AuSn3 [C2, #5], neutral V_Sn (14-fold site), 32-atom cell by DFT (r2SCAN) → density of states within about 0.4 eV of the Fermi energy 0.403 states/eV per atom
FeCoSi [Pnma, #62], Ge_Si, 1 in 8 by hybrid DFT (HSE06) (remark: doubtful: the cells may be in different spin or electronic states, so their differences needn't come from the stated change) → density of states within about 0.4 eV of the Fermi energy 0.210 states/eV per atom, spin polarization ratio near the Fermi energy 2.33 %, net μ_spin per cell 32.11 Bohr magnetons, maximum local spin moment 3.107 Bohr magnetons
Ti3Cu4Ge2 [P31m], neutral Cu-on-Ti antisite, 27-atom cell by AM05 → density of states within about 0.4 eV of the Fermi energy 0.576 states/eV per atom
ZrPt3Se5Te3 [P3m1] by optB88-vdW → density of states within about 0.4 eV of the Fermi energy 0.334 states/eV per atom
Pu4SbP3 [Pm-3m, #221] by DFT (r2SCAN) → density of states within about 0.4 eV of the Fermi energy 1.333 states/eV per atom, spin polarization ratio near the Fermi energy 95.98 %, maximum local spin moment 5.023 Bohr magnetons, energy relative to the composition-weighted average of PuSb and PuP in their Fm-3m forms 89.82 meV atom⁻¹
Ti3Nb3Al10 [Cmmm, #65], neutral V_Al (next to 6 Al, 2 Nb and 4 Ti), 32-atom cell by DFT (PBEsol) → density of states within about 0.4 eV of the Fermi energy 0.589 states/eV per atom
Sr6Au9Ag3Al10Cd2 [P1, #1], middle pair by hybrid DFT (HSE06) → density of states within about 0.4 eV of the Fermi energy 0.401 states/eV per atom
FePd2Ni5 [Pbam] by hybrid DFT (HSE06) (remark: doubtful: the cells may be in different spin or electronic states, so their differences needn't come from the stated change) → density of states within about 0.4 eV of the Fermi energy 0.331 states/eV per atom, spin polarization ratio near the Fermi energy -44.22 %
A15 Cr, Mo_Cr (14-fold site), 1 in 32 by N12 → density of states within about 0.4 eV of the Fermi energy 0.928 states/eV per atom
HfZrTi3N5 [I4mm] by DFT (PBEsol) → density of states within about 0.4 eV of the Fermi energy 0.406 states/eV per atom
Al4Zr2C5 [R-3m, #166], F_C (next to 3 Al and 3 Zr), 1 in 20 by OFR2 → density of states within about 0.4 eV of the Fermi energy 0.147 states/eV per atom
Sc3Ni4Ge4 [Immm, #71], neutral Ni_Ge (9-fold site), 33-atom cell by mBEEF (remark: doubtful: the average over energy may be far from the value at the Fermi level itself, and can even change the other way) → density of states within about 0.4 eV of the Fermi energy 0.557 states/eV per atom
WMoS2Te2 [P21/m, #11], Sc_Mo, 1 in 4 by HSE06+D3(BJ) → density of states within about 0.4 eV of the Fermi energy 0.195 states/eV per atom
HfTa5C6 [P-3m1, #164], Sc_Hf, 1 in 4 by r²SCAN+SOC → density of states within about 0.4 eV of the Fermi energy 0.287 states/eV per atom
PtAl8 [I4/mmm, #139], Ni_Pt, 1 in 8 by DFT (r2SCAN) → density of states within about 0.4 eV of the Fermi energy 0.372 states/eV per atom
L10 VIr, Pt_Ir, 1 in 16 by DFT (r2SCAN) → density of states within about 0.4 eV of the Fermi energy 0.978 states/eV per atom